{"formula": "InCdNaF6", "sg": "#102", "xc": "DFT (r2SCAN)", "in-plane (ab) hole effective mass [m_e]": 2.2, "m*h,∥c [m_e]": 40}
{"formula": "Ba5Sb4", "sg": "#64", "xc": "r2SCAN+rVV10", "m*h,∥c [m_e]": 0.38, "hole effective mass along [010] [m_e]": 0.61, "hole mass along the a-axis [m_e]": 3.7}
{"formula": "SrMnCl4", "sg": "I41/amd", "xc": "r2SCAN+U+rVV10", "in-plane (ab) hole effective mass [m_e]": 3.7, "m*h,∥c [m_e]": 18}
{"formula": "SnNpHgI6", "sg": "#149", "xc": "r2SCAN+rVV10", "in-plane (ab) hole effective mass [m_e]": 1.3, "m*h,∥c [m_e]": 1.6}
{"formula": "GaCoNiO4", "sg": "#91", "xc": "r2SCAN+U", "in-plane (ab) hole effective mass [m_e]": 7.1, "m*h,∥c [m_e]": 2.2}
{"formula": "As2S5 (arsenic pentasulfide)", "sg": "#15", "xc": "r2SCAN+rVV10", "m*h,∥c [m_e]": 0.47, "hole effective mass along [010] [m_e]": 3.1, "effective mass of holes normal to the (100) plane [m_e]": 12}
{"formula": "InMg2AgSe4", "sg": "#8", "xc": "r2SCAN+rVV10", "hole effective mass along [010] [m_e]": 0.30, "hole eff. mass (2° from c) [m_e]": 2.8}
{"formula": "MgKHBr2", "sg": "#123", "xc": "DFT (r2SCAN)", "in-plane (ab) hole effective mass [m_e]": 0.90, "m*h,∥c [m_e]": 1.1}
{"formula": "Al2Ba2S5", "sg": "#15", "xc": "r2SCAN+rVV10", "effective mass of holes at 7° to the a-axis [m_e]": 2.0, "hole effective mass along [010] [m_e]": 2.0, "hole effective mass at 7 degrees from the direction perpendicular to the ab plane [m_e]": 7.4}
{"formula": "Al2YBa3O8", "sg": "#13", "xc": "DFT (r2SCAN)", "hole eff. mass (13° from c) [m_e]": 3.0, "mh at 13° to the (100) plane normal [m_e]": 4.4, "hole effective mass along [010] [m_e]": 5.5}
{"formula": "Au2Rb4IBr", "sg": "#10", "xc": "r2SCAN+rVV10", "hole effective mass along [010] [m_e]": 2.9, "effective mass of holes at 15° to the a-axis [m_e]": 7.2, "hole effective mass at 15 degrees from the direction perpendicular to the ab plane [m_e]": 20}
{"formula": "NiPbSr2O5", "sg": "#36", "xc": "r2SCAN+U", "m*h,∥c [m_e]": 1.8, "hole mass along the a-axis [m_e]": 4.3, "hole effective mass along [010] [m_e]": 31}
{"formula": "RhAgF6", "sg": "#2", "xc": "DFT (r2SCAN)", "hole effective mass along a direction 17° from [101] [m_e]": 1.3, "effective hole mass at 21 degrees from the direction perpendicular to the a–c plane [m_e]": 3.9, "hole effective mass along a direction 17° from [10−1] [m_e]": 5.7}
{"formula": "CsTlCl3 (cesium thallium trichloride)", "sg": "#87", "xc": "r2SCAN+rVV10", "in-plane (ab) hole effective mass [m_e]": 1.9, "m*h,∥c [m_e]": 0.31}
{"formula": "Cd3PuO6", "sg": "R-3", "xc": "DFT (r2SCAN)", "in-plane (ab) hole effective mass [m_e]": 10, "m*h,∥c [m_e]": 8.6}
{"formula": "BeTl3F5", "sg": "#140", "xc": "DFT (r2SCAN)", "in-plane (ab) hole effective mass [m_e]": 1.0, "m*h,∥c [m_e]": 8.2}